{"formula": "orthorhombic FeCo2Pd3", "sg": "Cmmm", "xc": "DFT-r2SCAN", "atomic volume [Å³/atom]": 13}
{"formula": "Ti3Te7", "sg": "P-3", "xc": "r2SCAN+rVV10", "atomic volume [Å³/atom]": 28}
{"formula": "orthorhombic CuMgNiCoSe4", "sg": "Cmm2", "xc": "r2SCAN+rVV10", "atomic volume [Å³/atom]": 20}
{"formula": "monoclinic AsTe", "sg": "P21/c", "xc": "r2SCAN+rVV10", "atomic volume [Å³/atom]": 31}
{"formula": "tetragonal NiSb3O6", "sg": "P42", "xc": "r2SCAN+U+rVV10", "atomic volume [Å³/atom]": 16}
{"formula": "rhombohedral Bi2PdB8N8", "sg": "R-3m", "xc": "vdW-DF3-opt2", "atomic volume [Å³/atom]": 13}
{"formula": "ZnTiSb2O6", "sg": "P-1", "xc": "r2SCAN+rVV10", "atomic volume [Å³/atom]": 13}
{"formula": "orthorhombic Cr4VWS12", "sg": "Amm2", "xc": "DFT-r2SCAN", "atomic volume [Å³/atom]": 18}
{"formula": "NiGaF5", "sg": "P21212", "xc": "r2SCAN+U", "atomic volume [Å³/atom]": 11}
{"formula": "tetragonal ScNbSe4", "sg": "P4122", "xc": "r2SCAN+rVV10", "atomic volume [Å³/atom]": 24}
{"formula": "Li12Ba6Fe6InAl5As16P2", "sg": "Pmm2", "xc": "DFT-r2SCAN", "atomic volume [Å³/atom]": 20}
{"formula": "orthorhombic HfSnO4", "sg": "Pca21", "xc": "r2SCAN+rVV10", "atomic volume [Å³/atom]": 11}
{"formula": "monoclinic Sr6Ge", "sg": "C2/m", "xc": "DFT-r2SCAN", "atomic volume [Å³/atom]": 47}
{"formula": "monoclinic SrCoPd", "sg": "P21/m", "xc": "DFT-r2SCAN", "atomic volume [Å³/atom]": 22}
{"formula": "CdI2-type cobalt dibromide", "xc": "r2SCAN+rVV10", "atomic volume [Å³/atom]": 24}
{"formula": "hexagonal FeSc2TaS6", "sg": "P63/mcm", "xc": "r2SCAN+rVV10", "atomic volume [Å³/atom]": 20}
{"formula": "monoclinic Bi2FePdO6", "sg": "P21/c", "xc": "r2SCAN+U+rVV10", "atomic volume [Å³/atom]": 12}
{"formula": "orthorhombic Ag2RhSiSe5", "sg": "Pnma", "xc": "r2SCAN+rVV10", "atomic volume [Å³/atom]": 23}
{"formula": "monoclinic In2NbO5", "sg": "Pc", "xc": "DFT-r2SCAN", "atomic volume [Å³/atom]": 14}
{"formula": "Cu3IrO5", "sg": "P2/m", "xc": "DFT-r2SCAN", "atomic volume [Å³/atom]": 11}
{"formula": "orthorhombic WB6", "sg": "Pmmm", "xc": "DFT-r2SCAN", "atomic volume [Å³/atom]": 8}
{"formula": "Sc2HfSi", "sg": "P42/n", "xc": "DFT-r2SCAN", "atomic volume [Å³/atom]": 21}
{"formula": "triclinic Cu6ZnSn", "sg": "P-1", "xc": "DFT-r2SCAN", "atomic volume [Å³/atom]": 14}
{"formula": "orthorhombic NbMoMn3P5", "sg": "Pmc21", "xc": "r2SCAN+rVV10", "atomic volume [Å³/atom]": 14}